Within PBEsol, IrUSi (Pnma, no. 62) is found to have a maximum first-shell U–neighbour separation r_max of 3.384 angstrom. CuUCsSe₃ (Cmcm, no. 63) ((100) biaxial strain, ε = +1%) was studied in PBEsol, where its maximum first-shell U–neighbour separation r_max equals 2.811 angstrom and its out-of-plane strain normal to (100) equals -0.344 %. TlU₂Se₆ (Immm, no. 71) was studied in PBEsol, where its maximum first-shell U–neighbour separation r_max equals 2.889 angstrom.